Calculated properties

formula	space group	case	method	remark	result
bare Ta(110)	-	surface Ta atom (bonded to H and 10 Ta, and to Ru of the adsorbate; 0.1 Å above the adsorbate-free surface's top heavy atom) beside reacted Ru(EtCp)2 (split into C14H17Ru (on Ta) and H (on Ta)), coverage 0.81 per nm²	r²SCAN on r²SCAN+rVV10 geometries	other products may be lower	ground-state q_Bader(Ta) 0.40 e; final-state Bader charge of Ta, including the core-hole charge -0.32 e
tantalum disilicide	P6222, hexagonal	in the C40 form	r²SCAN	-	Bader charge of Ta on the site beside 10 Si 0.93 e; Bader charge of Si on the site with 5 Si and 5 Ta neighbors -0.46 e
θ-TaN(0001), with a full layer of NH in the places of the next N	-	Ta atom (in Cl3H2NTa; bonded to N and 3 Cl, and to N of the surface) of the adsorbed product of the step N-TaCl4* + NH2 → N-TaCl3(NH2)* + Cl (earlier: TaCl5 binds at N-H and loses Cl as HCl), coverage 1.12 per nm²	r²SCAN on r²SCAN+rVV10 geometries	an idealized termination; the product may have lower forms	ground-state q_Bader(Ta) 2.50 e; final-state Bader charge of Ta, including the core-hole charge 2.05 e; adsorbate Bader electron gain in the core-hole state (overstates charge transfer) 1.18
ruthenium monosilicide	Pm-3m, cubic	Ta_{i} migration	r²SCAN	-	Bader atomic charge of tantalum in the transition-state configuration 0.85 e; transition-state tantalum magnetic moment 0 Bohr magnetons; transition-state relaxation volume 35.6 Å3; shortest Ta-Si interatomic distance at the saddle point 2.27 Å; shortest Ta-Ru interatomic distance at the saddle point 2.29 Å
monoclinic ZrO2	P21/c	Si on Zr's site next to Ta on Zr's site, charge +1, atom: Ta with 7 O at 1.95 to 2.24 Å, part of the defect	r²SCAN	-	Ta Bader charge q (ground state) 2.94 e
an extra Ta atom in hydrogenated amorphous silicon carbonitride (SiCN:H) with 39% H	-	charge +2, mean over cells' lowest sites	r²SCAN	the glass is a bond-switching model	q_Bader(Ta) 2.07 e; N↑ − N↓ 1 Bohr magnetons
amorphous Al2O3 between TaN(001) electrodes	-	Ta atom (bonded to 6 N at 2.15 to 2.29 Å; 2.0 Å into the electrode from the electrode's outer plane) in a stack	r²SCAN	one small model of the interface; the stack has a lower, rebuilt form	q_Bader(Ta) in the ground state 1.61 e
HZO	Pc, monoclinic	defect pair of a substitutional Al impurity at the Hf site and a substitutional Ta impurity at the Hf site, polar orthorhombic phase, Hf and Zr in alternate (001) planes, charge 0, atom: Ta with 7 O at 1.93 to 2.25 Å, part of the defect	r²SCAN	-	Ta Bader charge q (ground state) 2.94 e
amorphous Ru72B28 with one added Ta atom	-	largest interstitial voids as initial sites, relaxed, arithmetic mean over sites	r²SCAN	a learned potential made the glass	electrons lost by Ta at the lowest-barrier hop's transition state (Bader analysis) 1.45 e; Bader atomic volume of Ta at the saddle point of the lowest-barrier jump 12.3 Å3; atomic magnetic moment of Ta at the saddle of the minimum-barrier hop 0 Bohr magnetons; NN distance of Ta (saddle point, lowest-barrier hop) 2.42 Å
hexagonal La2O3(0001) hydroxylated to 10.0 OH groups/nm²	-	Ta atom (in C12H29N3Ta; bonded to 3 N, and to 2 O of the surface) of the adsorbed product of the step O-H* + Ta(NtBu)(NEt2)3 → O-Ta(NtBu)(NEt2)2* + HNEt2, θ = 0.83 nm⁻²	r²SCAN on r²SCAN+rVV10 geometries	one of several forms of this termination; the surface is metastable, as it has a lower form; the product may have lower forms	ground-state q_Bader(Ta) 2.56 e